PET-OMat-S (machine-learned potential) predicts that a Co substitutional on Ni (next to 4 Fe, 4 Mn and 4 Ni) in Mn-Fe-Ni compound Mn2Fe3Ni3 [P4mm] (sublattice concentration 1/12) has an energy of substitution of 0.19 eV.
r²SCAN predicts that the Nb-Ni-Pt compound Nb8NiPt3 [I4mm] has a mass density of 11.41 g/cm³, an average nearest-neighbour interatomic distance of 2.723 Å, a unit-cell parameter a of 4.693 Å, a c lattice constant of 18.34 Å, a mean Pt–neighbor distance (14 nearest neighbors) of 2.945 Å and a mean Ni–neighbor distance (14 nearest neighbors) of 2.936 Å.
r²SCAN gives the (110) surface of TiFeCoSn [F-43m] (6.3 Å film) (remark: doubtful) an electron work function of 4.47 eV.
r²SCAN gives a Zr substitutional on Ga (2-fold site) in FeGa3 (iron trigallide) [P42/mnm] (sublattice concentration 1/24) (remark: doubtful) an energy of substitution of 0.32 eV.
BEEF-vdW gives a neutral La vacancy defect in LaRh2P2 (lanthanum rhodium phosphide) [P3221] (30 atoms/cell) a N(E) within ~0.4 eV of EF of 0.514 states/eV per atom.
PET-OMat-S (machine-learned potential) gives an Y substitutional on Sc in Mg-Sc compound Mg7Sc [Fm-3m] (sublattice concentration 1/8) an energy of substitution of 0.06 eV.
optPBE-vdW gives neutral H in an interstitial position in SrVNiAs2 (strontium vanadium nickel arsenide) [I-4m2] (25 atoms/cell) a N(E) within ~0.4 eV of EF of 0.536 states/eV per atom, an electron spin polarization in an energy window around EF of 35.42 %, a M_tot per cell of 5.526 Bohr magnetons and a largest single-site spin moment (m_max) of 1.236 Bohr magnetons.
GGA-PBEsol gives a neutral P vacancy defect (site 2 of 4) in In3Al3P4As2 [P3m1] (36-site supercell, all Δμ = 0 relative to the elemental phases) a formation energy of 3.51 eV.
GGA-PBEsol predicts that neutral N in an interstitial position in Ba-Pt-Pd-Ga compound BaPtPd2Ga4 [R-3m] (32-site supercell, all Δμ = 0 relative to the elemental phases) has a formation energy of 0.87 eV.
TASK predicts that a neutral O vacancy (next to 2 Hf and 1 Nb) in TiHf2NbO8 [Cmmm] (24-atom cell) has a M_tot per cell of 2 Bohr magnetons.
r²SCAN predicts that CsMg2Hg2As3 (cesium magnesium mercury arsenide) [Pmmm] has an atomic volume of 27.4 Å³ per atom.
r²SCAN gives a neutral Ge-on-Pd antisite defect in WPdNi2Ge2 (tungsten palladium nickel germanide) [P4mm] (24 atoms/cell) an average nearest-neighbor outward relaxation at the defect site of -0.023 Å and a maximum change in position of a host atom of 0.569 Å.
r²SCAN gives Ta substituting for Ti in Ti4CrGa3 [I4/mmm] (1 in 16) an energy of substitution of 0.88 eV.
GGA-PBEsol gives KCaAs (potassium calcium arsenide) [P4/nmm] a static dielectric constant ε0 of 15.1.
HSE predicts that a Cr substitutional on vanadium in VMoO5 (vanadyl molybdate) [P4/n] (sublattice concentration 1/4) has a calculated gap between the highest occupied and lowest unoccupied levels of 2.091 eV, a M_tot per cell of 5 Bohr magnetons and a largest single-site spin moment (m_max) of 2.089 Bohr magnetons.
mBEEF predicts that the Co-Ni-Pd compound Co2NiPd5 [P2/m] has a N(E) within ~0.4 eV of EF of 0.838 states/eV per atom, an electron spin polarization in an energy window around EF of -59.22 % and a largest single-site spin moment (m_max) of 2.085 Bohr magnetons.